compound & symmetry & case & method & remark & result \\
\hline
fluorite-type PtSn$_{2}$ & - & - & r2SCAN-L & - & DOS within ~0.2 eV of E$_{F}$ 0.342 states/eV per atom; average band velocity magnitude at E$_{F}$ 8.925 10⁵ m/s \\
ZrNi$_{2}$Si$_{2}$ & I4/mmm, No. 139 & substitutional indium impurity at the silicon site (In$_{\mathrm{Si}}$), site fraction 1/10 & r2SCAN+SOC & - & DOS within ~0.4 eV of E$_{F}$ 0.599 states/eV per atom \\
TaNi$_{2}$Ge$_{3}$ & P4/mmm, No. 123 & - & HSE06 hybrid DFT & - & DOS within ~0.4 eV of E$_{F}$ 0.462 states/eV per atom \\
CsPbAs & R3m, No. 160 & - & r2SCAN+rVV10 & - & orientationally averaged effective hole mass (harmonic average) 0.377 m₀ \\
La$_{2}$WN$_{4}$ & Fddd, No. 70 & (010) slab, 10.6 Å slab & r2SCAN meta-GGA & - & E$_{vac}$ − E$_{CBM}$ 2.68 eV \\
SrMg$_{6}$Al$_{2}$ & P4/mmm, No. 123 & - & HSE06 hybrid DFT & - & DOS within ~0.4 eV of E$_{F}$ 0.337 states/eV per atom \\
TiNb$_{2}$Ga$_{2}$ & P4/mbm, No. 127 & (100) slab, 13.6 Å slab & HSE06 hybrid DFT & - & work function φ 3.85 eV \\
Hg$_{2}$Zn$_{2}$SeTe$_{3}$ & P$\bar{4}$m2, No. 115 & substitutional chlorine impurity at the tellurium site (Cl$_{\mathrm{Te}}$) (next to 2 Hg and 2 Zn), site fraction 1/12 & r2SCAN meta-GGA & - & a 4.388 Å; unit-cell edge length c 12.69 Å; average of the 4 shortest interatomic distances from the doping site 2.970 Å; per-atom volume change ΔV/V$_{0}$ 0.998 % \\
La$_{8}$Ag$_{2}$Al & C2/m, No. 12 & (110) slab, 9.8 Å slab & r2SCAN meta-GGA & - & DOS within ~0.2 eV of E$_{F}$ 1.236 states/eV per atom \\
TiVCoAl & F$\bar{4}$3m, No. 216 & - & HSE06 hybrid DFT & doubtful & calculated band-gap energy 0.70 eV \\
TaMoNiAl & F-43m & - & GGA-PBEsol & doubtful: the average over energy may be far from the value at the Fermi level itself, and can even change the other way & DOS within ~0.4 eV of E$_{F}$ 0.680 states/eV per atom \\
Cd$_{2}$HgZn$_{3}$Se$_{6}$ & P3m1, No. 156 & neutral zinc self-interstitial (Zn$_{\mathrm{i}}$), vs. pure elements, 36 atoms/cell & HSE06 hybrid DFT & doubtful: it includes the strain energy of another functional's geometry & defect formation energy 2.38 eV \\